First-principles data

optB88-vdW//rev-vdW-DF2 run on Me-amd adsorbed on Ni/Si-terminated NiSi(111), Me-amd: N,N'-dimethylacetamidinate (remark: the same calculation in rev-vdW-DF2 missed its lab check) finished: formation energy (against CH4(g), NH3(g) and H2(g)) = 2.26 eV